{"formula": "cassiterite (stannic oxide)", "case": "defect pair of N at the O position and Zn at the Sn position, charge 0, spin 1/2, about C1 symmetry, nucleus: Sn with 6 O at 2.00 to 2.09 Å, 4.67 Å from the atom with the most spin", "xc": "PBEsol on HSE06 geometries", "remark": "the isotropic part lacks core polarization", "a_iso(¹¹⁹Sn) [MHz]": 12.9, "¹¹⁹Sn dipolar hyperfine coupling T (A∥ = a_iso + 2T) [MHz]": -0.40}